Relaxed structures from a DFT study of cyclo[CH2CH2CH2CH2CH2CH2] adsorbed on Rh(100)

They can include metastable forms and reference structures, such as a clean host or a free molecule. Learned potentials proposed many of the starting structures, and made any amorphous part.

A slab (C6H12Rh80), relaxed in rev-vdW-DF2 with the first 48 atoms held:
98
Lattice="10.7803 0 0 0 10.7803 0 0 0 25" pbc="T T F"
Rh 0 0 6
Rh 2.695 0 6
Rh 5.39 0 6
Rh 8.085 0 6
Rh 0 2.695 6
Rh 2.695 2.695 6
Rh 5.39 2.695 6
Rh 8.085 2.695 6
Rh 0 5.39 6
Rh 2.695 5.39 6
Rh 5.39 5.39 6
Rh 8.085 5.39 6
Rh 0 8.085 6
Rh 2.695 8.085 6
Rh 5.39 8.085 6
Rh 8.085 8.085 6
Rh 1.347 1.347 7.906
Rh 4.043 1.347 7.906
Rh 6.738 1.347 7.906
Rh 9.433 1.347 7.906
Rh 1.347 4.043 7.906
Rh 4.043 4.043 7.906
Rh 6.738 4.043 7.906
Rh 9.433 4.043 7.906
Rh 1.347 6.738 7.906
Rh 4.043 6.738 7.906
Rh 6.738 6.738 7.906
Rh 9.433 6.738 7.906
Rh 1.347 9.433 7.906
Rh 4.043 9.433 7.906
Rh 6.738 9.433 7.906
Rh 9.433 9.433 7.906
Rh 0 0 9.811
Rh 2.695 0 9.811
Rh 5.39 0 9.811
Rh 8.085 0 9.811
Rh 0 2.695 9.811
Rh 2.695 2.695 9.811
Rh 5.39 2.695 9.811
Rh 8.085 2.695 9.811
Rh 0 5.39 9.811
Rh 2.695 5.39 9.811
Rh 5.39 5.39 9.811
Rh 8.085 5.39 9.811
Rh 0 8.085 9.811
Rh 2.695 8.085 9.811
Rh 5.39 8.085 9.811
Rh 8.085 8.085 9.811
Rh 1.346 1.345 11.731
Rh 4.043 1.348 11.733
Rh 6.738 1.349 11.736
Rh 9.429 1.35 11.737
Rh 1.348 4.044 11.73
Rh 4.044 4.042 11.736
Rh 6.736 4.04 11.743
Rh 9.431 4.043 11.732
Rh 1.349 6.74 11.732
Rh 4.045 6.734 11.736
Rh 6.737 6.736 11.732
Rh 9.434 6.739 11.73
Rh 1.347 9.432 11.734
Rh 4.04 9.431 11.731
Rh 6.739 9.433 11.73
Rh 9.435 9.434 11.732
Rh 8.097 5.403 13.548
Rh -0.001 0.001 13.558
Rh 2.696 0.001 13.557
Rh 0.007 2.696 13.554
Rh 2.685 2.696 13.552
Rh 5.378 2.683 13.573
Rh 8.097 2.694 13.577
Rh 0.001 5.39 13.555
Rh 2.69 5.388 13.557
Rh 5.39 5.402 13.578
Rh 0 8.085 13.557
Rh 2.696 8.084 13.558
Rh 5.392 8.091 13.554
Rh 8.085 8.086 13.555
Rh 5.391 10.769 13.551
Rh 8.083 10.775 13.558
H 7.654 3.083 15.621
H 5.711 4.907 15.621
H 5.15 2.361 15.679
H 7.901 5.292 16.679
C 5.204 2.419 16.809
C 7.62 3.139 16.751
C 5.77 4.877 16.752
H 6.92 1.088 16.866
H 3.767 4.048 16.864
H 8.645 2.914 17.083
C 7.214 4.56 17.139
H 5.481 5.886 17.085
H 4.488 1.658 17.157
C 6.63 2.084 17.238
C 4.779 3.821 17.237
H 7.321 4.673 18.234
H 6.668 2.037 18.343
H 4.728 3.858 18.342

A slab (C6H12Rh80), relaxed in rev-vdW-DF2 with the first 48 atoms held:
98
Lattice="10.7803 0 0 0 10.7803 0 0 0 25" pbc="T T F"
Rh 0 0 6
Rh 2.695 0 6
Rh 5.39 0 6
Rh 8.085 0 6
Rh 0 2.695 6
Rh 2.695 2.695 6
Rh 5.39 2.695 6
Rh 8.085 2.695 6
Rh 0 5.39 6
Rh 2.695 5.39 6
Rh 5.39 5.39 6
Rh 8.085 5.39 6
Rh 0 8.085 6
Rh 2.695 8.085 6
Rh 5.39 8.085 6
Rh 8.085 8.085 6
Rh 1.347 1.347 7.906
Rh 4.043 1.347 7.906
Rh 6.738 1.347 7.906
Rh 9.433 1.347 7.906
Rh 1.347 4.043 7.906
Rh 4.043 4.043 7.906
Rh 6.738 4.043 7.906
Rh 9.433 4.043 7.906
Rh 1.347 6.738 7.906
Rh 4.043 6.738 7.906
Rh 6.738 6.738 7.906
Rh 9.433 6.738 7.906
Rh 1.347 9.433 7.906
Rh 4.043 9.433 7.906
Rh 6.738 9.433 7.906
Rh 9.433 9.433 7.906
Rh 0 0 9.811
Rh 2.695 0 9.811
Rh 5.39 0 9.811
Rh 8.085 0 9.811
Rh 0 2.695 9.811
Rh 2.695 2.695 9.811
Rh 5.39 2.695 9.811
Rh 8.085 2.695 9.811
Rh 0 5.39 9.811
Rh 2.695 5.39 9.811
Rh 5.39 5.39 9.811
Rh 8.085 5.39 9.811
Rh 0 8.085 9.811
Rh 2.695 8.085 9.811
Rh 5.39 8.085 9.811
Rh 8.085 8.085 9.811
Rh 4.041 1.345 11.731
Rh 6.738 1.348 11.733
Rh 9.432 1.349 11.736
Rh 1.343 1.35 11.736
Rh 1.346 4.042 11.732
Rh 4.043 4.044 11.73
Rh 6.739 4.043 11.736
Rh 9.431 4.04 11.743
Rh 1.349 6.739 11.73
Rh 4.044 6.74 11.732
Rh 6.74 6.734 11.736
Rh 9.433 6.736 11.732
Rh 1.35 9.434 11.732
Rh 4.042 9.432 11.734
Rh 6.735 9.431 11.731
Rh 9.434 9.434 11.73
Rh 0.013 5.402 13.548
Rh 2.694 0.001 13.558
Rh 5.391 0.001 13.557
Rh 0.012 2.695 13.578
Rh 2.701 2.696 13.554
Rh 5.379 2.696 13.551
Rh 8.073 2.683 13.573
Rh 2.696 5.39 13.555
Rh 5.385 5.388 13.558
Rh 8.085 5.402 13.577
Rh -0.001 8.086 13.555
Rh 2.695 8.085 13.557
Rh 5.391 8.084 13.558
Rh 8.087 8.092 13.554
Rh 8.086 10.771 13.552
Rh 10.778 10.775 13.557
H 10.261 2.994 15.624
H 8.471 4.967 15.619
H 7.704 2.477 15.675
C 8.521 4.933 16.75
H 10.679 5.177 16.685
C 7.761 2.529 16.804
C 10.228 3.053 16.755
H 9.365 1.065 16.863
H 6.458 4.267 16.857
H 0.45 2.747 17.092
C 9.934 4.502 17.142
H 8.313 5.962 17.081
H 6.986 1.826 17.15
C 9.154 2.081 17.236
C 7.449 3.96 17.232
H 10.046 4.606 18.238
H 9.186 2.028 18.341
H 7.397 4 18.337

A slab (C6H12Rh80), relaxed in rev-vdW-DF2 with the first 48 atoms held:
98
Lattice="10.7803 0 0 0 10.7803 0 0 0 25" pbc="T T F"
Rh 0 0 6
Rh 2.695 0 6
Rh 5.39 0 6
Rh 8.085 0 6
Rh 0 2.695 6
Rh 2.695 2.695 6
Rh 5.39 2.695 6
Rh 8.085 2.695 6
Rh 0 5.39 6
Rh 2.695 5.39 6
Rh 5.39 5.39 6
Rh 8.085 5.39 6
Rh 0 8.085 6
Rh 2.695 8.085 6
Rh 5.39 8.085 6
Rh 8.085 8.085 6
Rh 1.347 1.347 7.906
Rh 4.043 1.347 7.906
Rh 6.738 1.347 7.906
Rh 9.433 1.347 7.906
Rh 1.347 4.043 7.906
Rh 4.043 4.043 7.906
Rh 6.738 4.043 7.906
Rh 9.433 4.043 7.906
Rh 1.347 6.738 7.906
Rh 4.043 6.738 7.906
Rh 6.738 6.738 7.906
Rh 9.433 6.738 7.906
Rh 1.347 9.433 7.906
Rh 4.043 9.433 7.906
Rh 6.738 9.433 7.906
Rh 9.433 9.433 7.906
Rh 0 0 9.811
Rh 2.695 0 9.811
Rh 5.39 0 9.811
Rh 8.085 0 9.811
Rh 0 2.695 9.811
Rh 2.695 2.695 9.811
Rh 5.39 2.695 9.811
Rh 8.085 2.695 9.811
Rh 0 5.39 9.811
Rh 2.695 5.39 9.811
Rh 5.39 5.39 9.811
Rh 8.085 5.39 9.811
Rh 0 8.085 9.811
Rh 2.695 8.085 9.811
Rh 5.39 8.085 9.811
Rh 8.085 8.085 9.811
Rh 1.346 1.348 11.732
Rh 4.043 1.346 11.73
Rh 6.739 1.347 11.736
Rh 9.431 1.35 11.743
Rh 1.343 4.04 11.736
Rh 4.041 4.045 11.731
Rh 6.738 4.042 11.733
Rh 9.433 4.041 11.736
Rh 1.35 6.736 11.732
Rh 4.042 6.739 11.734
Rh 6.735 6.74 11.731
Rh 9.434 6.737 11.73
Rh 1.349 9.431 11.73
Rh 4.044 9.431 11.732
Rh 6.74 9.437 11.737
Rh 9.433 9.434 11.732
Rh 0.012 10.769 13.549
Rh 2.696 0.001 13.555
Rh 5.385 0.002 13.558
Rh 0.012 2.696 13.578
Rh 2.701 2.694 13.554
Rh 5.379 2.694 13.551
Rh 8.073 2.707 13.573
Rh 2.694 5.389 13.558
Rh 5.391 5.39 13.557
Rh 8.086 5.401 13.551
Rh 10.778 5.396 13.557
Rh -0.001 8.084 13.555
Rh 2.695 8.085 13.557
Rh 5.391 8.086 13.558
Rh 8.087 8.079 13.554
Rh 8.085 10.768 13.578
H 8.447 0.463 15.626
H 10.3 2.377 15.622
H 7.763 2.979 15.672
H 10.649 0.187 16.691
C 8.501 0.5 16.756
C 10.267 2.324 16.753
C 7.819 2.928 16.802
H 6.46 1.234 16.863
H 9.469 4.34 16.854
C 9.927 0.887 17.146
H 0.499 2.599 17.087
H 7.067 3.657 17.146
H 8.259 10.261 17.093
C 7.46 1.51 17.236
C 9.226 3.333 17.232
H 10.036 0.784 18.242
H 7.409 1.476 18.341
H 9.261 3.389 18.336

A slab (C6H12Rh80), relaxed in rev-vdW-DF2 with the first 48 atoms held:
98
Lattice="10.7803 0 0 0 10.7803 0 0 0 25" pbc="T T F"
Rh 0 0 6
Rh 2.695 0 6
Rh 5.39 0 6
Rh 8.085 0 6
Rh 0 2.695 6
Rh 2.695 2.695 6
Rh 5.39 2.695 6
Rh 8.085 2.695 6
Rh 0 5.39 6
Rh 2.695 5.39 6
Rh 5.39 5.39 6
Rh 8.085 5.39 6
Rh 0 8.085 6
Rh 2.695 8.085 6
Rh 5.39 8.085 6
Rh 8.085 8.085 6
Rh 1.347 1.347 7.906
Rh 4.043 1.347 7.906
Rh 6.738 1.347 7.906
Rh 9.433 1.347 7.906
Rh 1.347 4.043 7.906
Rh 4.043 4.043 7.906
Rh 6.738 4.043 7.906
Rh 9.433 4.043 7.906
Rh 1.347 6.738 7.906
Rh 4.043 6.738 7.906
Rh 6.738 6.738 7.906
Rh 9.433 6.738 7.906
Rh 1.347 9.433 7.906
Rh 4.043 9.433 7.906
Rh 6.738 9.433 7.906
Rh 9.433 9.433 7.906
Rh 0 0 9.811
Rh 2.695 0 9.811
Rh 5.39 0 9.811
Rh 8.085 0 9.811
Rh 0 2.695 9.811
Rh 2.695 2.695 9.811
Rh 5.39 2.695 9.811
Rh 8.085 2.695 9.811
Rh 0 5.39 9.811
Rh 2.695 5.39 9.811
Rh 5.39 5.39 9.811
Rh 8.085 5.39 9.811
Rh 0 8.085 9.811
Rh 2.695 8.085 9.811
Rh 5.39 8.085 9.811
Rh 8.085 8.085 9.811
Rh 1.35 1.343 11.737
Rh 4.042 1.346 11.732
Rh 6.739 1.349 11.729
Rh 9.435 1.35 11.732
Rh 1.345 4.041 11.731
Rh 4.044 4.043 11.73
Rh 6.74 4.044 11.732
Rh 9.432 4.042 11.734
Rh 1.348 6.738 11.733
Rh 4.043 6.739 11.736
Rh 6.734 6.74 11.736
Rh 9.431 6.735 11.731
Rh 1.349 9.433 11.736
Rh 4.041 9.431 11.743
Rh 6.737 9.433 11.732
Rh 9.434 9.434 11.73
Rh 5.403 0.013 13.548
Rh 2.695 0.012 13.577
Rh 8.086 -0.001 13.555
Rh 0.001 2.694 13.558
Rh 2.697 2.701 13.554
Rh 5.39 2.696 13.555
Rh 8.085 2.695 13.557
Rh 0.001 5.391 13.557
Rh 2.696 5.379 13.551
Rh 5.388 5.385 13.557
Rh 8.084 5.391 13.558
Rh 2.683 8.073 13.574
Rh 5.403 8.084 13.577
Rh 8.092 8.086 13.554
Rh 10.771 8.086 13.552
Rh 10.775 10.778 13.558
H 4.973 8.431 15.612
H 3.072 10.298 15.63
H 2.454 7.764 15.678
C 4.946 8.481 16.743
H 5.275 10.627 16.679
H 4.201 6.445 16.847
C 2.515 7.815 16.808
C 3.135 10.26 16.759
H 1.115 9.475 16.881
H 2.87 0.492 17.101
H 5.968 8.231 17.068
C 4.574 9.909 17.139
H 1.784 7.067 17.155
C 3.935 7.445 17.227
C 2.124 9.224 17.246
H 4.688 10.015 18.234
H 3.978 7.389 18.332
H 2.081 9.255 18.351

A slab (C6H12Rh80), relaxed in rev-vdW-DF2 with the first 48 atoms held:
98
Lattice="10.7803 0 0 0 10.7803 0 0 0 25" pbc="T T F"
Rh 0 0 6
Rh 2.695 0 6
Rh 5.39 0 6
Rh 8.085 0 6
Rh 0 2.695 6
Rh 2.695 2.695 6
Rh 5.39 2.695 6
Rh 8.085 2.695 6
Rh 0 5.39 6
Rh 2.695 5.39 6
Rh 5.39 5.39 6
Rh 8.085 5.39 6
Rh 0 8.085 6
Rh 2.695 8.085 6
Rh 5.39 8.085 6
Rh 8.085 8.085 6
Rh 1.347 1.347 7.906
Rh 4.043 1.347 7.906
Rh 6.738 1.347 7.906
Rh 9.433 1.347 7.906
Rh 1.347 4.043 7.906
Rh 4.043 4.043 7.906
Rh 6.738 4.043 7.906
Rh 9.433 4.043 7.906
Rh 1.347 6.738 7.906
Rh 4.043 6.738 7.906
Rh 6.738 6.738 7.906
Rh 9.433 6.738 7.906
Rh 1.347 9.433 7.906
Rh 4.043 9.433 7.906
Rh 6.738 9.433 7.906
Rh 9.433 9.433 7.906
Rh 0 0 9.811
Rh 2.695 0 9.811
Rh 5.39 0 9.811
Rh 8.085 0 9.811
Rh 0 2.695 9.811
Rh 2.695 2.695 9.811
Rh 5.39 2.695 9.811
Rh 8.085 2.695 9.811
Rh 0 5.39 9.811
Rh 2.695 5.39 9.811
Rh 5.39 5.39 9.811
Rh 8.085 5.39 9.811
Rh 0 8.085 9.811
Rh 2.695 8.085 9.811
Rh 5.39 8.085 9.811
Rh 8.085 8.085 9.811
Rh 1.347 1.348 11.733
Rh 4.044 1.345 11.731
Rh 9.432 1.349 11.736
Rh 6.742 1.35 11.736
Rh 1.346 4.042 11.736
Rh 4.042 4.044 11.73
Rh 6.739 4.042 11.732
Rh 9.435 4.04 11.743
Rh 1.345 6.733 11.737
Rh 4.041 6.74 11.732
Rh 6.736 6.739 11.73
Rh 9.433 6.736 11.732
Rh 1.35 9.431 11.731
Rh 4.043 9.432 11.734
Rh 6.735 9.434 11.732
Rh 9.432 9.433 11.73
Rh 8.074 5.403 13.548
Rh 2.694 0.001 13.557
Rh 5.391 0.001 13.558
Rh 0.013 2.683 13.573
Rh 2.705 2.696 13.552
Rh 5.383 2.696 13.554
Rh 8.073 2.694 13.578
Rh 0 5.402 13.578
Rh 2.7 5.388 13.557
Rh 5.389 5.39 13.555
Rh 2.694 8.084 13.558
Rh 5.39 8.085 13.557
Rh 8.086 8.086 13.555
Rh 10.779 8.091 13.554
Rh -0.001 10.769 13.551
Rh 8.087 10.775 13.558
H 8.52 3.064 15.616
H 10.477 4.868 15.622
H 0.234 2.319 15.684
C 8.549 3.119 16.747
H 8.286 5.274 16.673
C 0.178 2.379 16.813
C 10.414 4.841 16.752
H 9.231 1.062 16.865
H 1.629 3.995 16.873
H 7.52 2.903 17.075
C 8.966 4.537 17.135
H 10.71 5.847 17.085
H 0.886 1.611 17.164
C 9.528 2.057 17.238
C 0.613 3.778 17.242
H 8.857 4.652 18.231
H 9.485 2.009 18.343
H 0.66 3.814 18.348
